First-principles data

Experiment gives Ag0.5Au0.5 (alloy, Fm-3m) a formation enthalpy of -0.95 kcal/mol (solid solution). WC predicts that AuAg in R-3m has a formation energy of -0.04 eV/atom.

r2SCAN+rVV10 predicts that PdAu2In2Sb in P-4m2 (remark: doubtful: it includes the strain energy of another functional's geometry) has a formation energy of -0.11 eV/atom.

LDA gives Ba4Sn3PbO12 in Im-3m (remark: doubtful: it includes the strain energy of another functional's geometry) a formation energy of -2.44 eV/atom.

LDA gives HfVO4 in Pmc2_1 a formation energy of -3.14 eV/atom.

r2SCAN gives TaV4Si3 in I4/mcm a formation energy of -0.52 eV/atom.

SevenNet-l3i5 (machine-learned potential) gives AlGa3PAs3 in Pm a formation energy of -0.41 eV/atom.

r2SCAN gives TaVN2 in Imm2 a formation energy of -1.31 eV/atom.

LDA predicts that SnZnO2 in P4/nmm has a formation energy of -1.30 eV/atom.

TPSS predicts that PbSi9 in I-4m2 (remark: doubtful: it includes the strain energy of another functional's geometry) has a formation energy of 0.17 eV/atom.

MACE-MPA-0 (machine-learned potential) gives Sn2Ge3Pb3 in P3m1 a formation energy of 0.22 eV/atom.

PBEsol predicts that GeSiO4 in P2_1 (remark: doubtful) has a formation energy of -2.27 eV/atom.

LDA predicts that LaAlGa2O6 in R3 has a formation energy of -2.74 eV/atom.